DFT results

- an O vacancy near the interface of amorphous SiO2 on β-Ga2O3(-201), 3.1 Å into the amorphous SiO2 from interface 2, at a site bonded to 2 Si: HISS (remark: one site in one model; shallow levels aren't counted; includes a wider rearrangement of the stack; its rebonding leaves an atom further out short of a bond) preferred charge state for Fermi level at VBM (β-Ga₂O₃) 2 e, equilibrium charge state for EF at EC of β-Ga₂O₃ 0.00 e